Computed values

1. alpha-quartz SiO₂, Ge-C pair (Ge_Si–C_Si), charge +1, spin 1/2, about C1 symmetry, nucleus: Si with 4 O at 1.60 to 1.66 Å, 1.66 Å from the atom with the most spin: PBEsol on HSE06 geometries site spin magnetisation (Voronoi-cell integration) -0.006 electrons
2. IrF₂* on Ir(111): RPBE//rev-vdW-DF2 (remark: the same calculation in rev-vdW-DF2 missed its lab check) formation energy E_f with respect to solid iridium and gaseous HF and H₂ 1.45 eV
3. CH₃N(CH₃)CH₂CHN(CH)CH₃* → CH₃N(CH₃)CH₂CHN(C)CH₃* + H* on Al/Co-terminated CoAl(110): RPBE//rev-vdW-DF2 forward activation barrier from the adsorbed reactant 0.48 eV
4. Ni₂TaTeSe in Pnma, r2SCAN structure, axes b < a < c: LAK + Boltzmann transport with a constant mean free path (remark: the same calculation in r2SCAN missed its lab check; without dispersion, so weakly bound layers or chains may lie too far apart; a component's sign depends on the scattering that is assumed; so anisotropic that a polycrystal's value can lie far from the mean; numerically unsure, as it hardly conducts in one direction) ordinary R_H at 295 K (H ∥ a, low-field limit, negative if electron-like) 5.00 ×10⁻¹⁰ m³/C, ordinary R_H (B ∥ b, B → 0, 295 K) 0.447 ×10⁻¹⁰ m³/C, weak-field ordinary Hall constant at 295 K for a c-axis field (positive if hole-like) 5.69 ×10⁻¹⁰ m³/C, ordinary R_H at 295 K (low-field limit, directional average, negative if electron-like) 3.71 ×10⁻¹⁰ m³/C
5. reaction Ru(cyclo[C(C(CH3)2)CHCHC(CH3)CHCH])* → Ru* + cyclo[C(C(CH3)2)CHCHC(CH3)CHCH]* on Ru(10-11): r²SCAN+rVV10//rev-vdW-DF2 (remark: the same calculation in rev-vdW-DF2 missed its lab check) forward activation barrier from the adsorbed reactant 1.30 eV
6. bare Mo(110), C atom (bonded to H and 2 C, and to Mo of the surface; C-C 1.43 to 1.45 Å, C-surface Mo 2.53 Å; one of 3 alike) of intact adsorbed benzaldehyde, coverage 0.89 per nm²: r²SCAN ΔSCF on r²SCAN+rVV10 geometries (remark: not checked against measurements) core-level C 1s binding-energy shift (relative to C bonded to H and 2 C in gaseous benzaldehyde, 1.38 and 1.40 Å from its heavy neighbours, after adding the adsorbate-free surface's work function) -1.38 eV, initial-state part of the C 1s shift (relative to C bonded to H and 2 C in gaseous benzaldehyde, 1.38 and 1.40 Å from its heavy neighbours, after adding the adsorbate-free surface's work function) 1.43 eV, final-state (screening) part of the C 1s shift (relative to C bonded to H and 2 C in gaseous benzaldehyde, 1.38 and 1.40 Å from its heavy neighbours, after adding the adsorbate-free surface's work function) -2.81 eV
7. bond scission of adsorbed SiBr₃N(CH₃)₂ that gives N(CH₃)₂* and SiBr₃* on Si-terminated WSi₂(112) with the tetragonal crystal structure: RPBE//rev-vdW-DF2 (remark: the saddle is mainly another motion than the bond's breaking; further bonds break past the saddle) TS energy vs. gas-phase reactant 1.22 eV
8. polar orthorhombic (Pca21) HfO2 with Pb on 3.12% of the cation sites and compensating vacancies on 1.56% of the O sites, stress-free, one quasi-random Hf31PbO63 cell, single domain, axis 1 the long one and 3 along the polarization as counted from fluorite: PBEsol (remark: not checked against measurements) stiffness matrix element C44 87 GPa, stiffness matrix element C55 86 GPa, stiffness matrix element C66 120 GPa
9. the gas-phase dissociation GaMe2(AsH3)⁻ → GaMe(AsH3)⁻ + CH3: ωB97M-V//ωB97X-D3(BJ) (remark: not checked against measurements) 0 K dissociation energy 2.47 eV
10. antiparallel PtSe₂ bilayer at the midpoint of the sliding path from AbC AcB to AbC BaC, sites lettered from the bottom, anions in capitals, doped by two symmetric gates, carriers at 300 K, atoms held fixed: rev-vdW-DF2 with spin-orbit coupling (remark: not checked against measurements) electronic free energy relative to AbC AcB stacking with 3×10¹³ holes per cm² 30.76 meV per unit cell, electronic free energy relative to AbC AcB stacking with 1×10¹³ holes per cm² 30.01 meV per unit cell, electronic free energy relative to AbC AcB stacking with 0.3×10¹³ holes per cm² 29.66 meV per unit cell, electronic free energy relative to AbC AcB stacking with no carriers 29.49 meV per unit cell, electronic free energy relative to AbC AcB stacking with 0.3×10¹³ electrons per cm² 29.41 meV per unit cell, electronic free energy relative to AbC AcB stacking with 1×10¹³ electrons per cm² 29.22 meV per unit cell
11. Al₂Cu in I4/mcm, Al vacancy migration, self-diffusion, rich limits set by the pure elements or spontaneous vacancies, ignoring other compounds: r²SCAN (remark: this method missed its lab check; diffusion in real samples may be far faster) E_a for diffusion, equilibrium c_v, Cu-rich 1.64 eV, E_a for diffusion, equilibrium c_v, Al-rich 1.88 eV
12. an adlayer of CH3C on Si-terminated C54-TiSi2(111), 1.36 nm² cell: r²SCAN+rVV10//rev-vdW-DF2 (remark: not checked against measurements; the surface itself rearranges) ΔE_f per adsorbate at 7.3 nm^-2 vs. CH₄(g) and H₂(g), mean 2.19 eV, ΔE_f per adsorbate at 9.5 nm^-2 vs. CH₄(g) and H₂(g), mean 2.39 eV, ΔE_f per adsorbate at 11.0 nm^-2 vs. CH₄(g) and H₂(g), mean 2.69 eV